{"compound": "a-HfO2 with an OH site density of 6.7 sites/nm²", "system": "reaction O-H* + InMe3 → O-InMe2* + CH4 (InMe3 = trimethylindium) at a full inhibitor layer of aniline (bound by aniline + OH* → C6H6N* + H2O; 4.2 per nm²), cell footprint 1.19 nm²", "method": "r²SCAN+rVV10", "remark": "one patch of a glass that a learned potential made", "Bader charge of the reacting O atom at the transition state [e]": -1.31, "Bader charge of the reacting H atom at the transition state [e]": 0.46, "Bader charge of the reacting In atom at the transition state [e]": 1.33, "Bader charge of the reacting C atom at the transition state [e]": -0.48}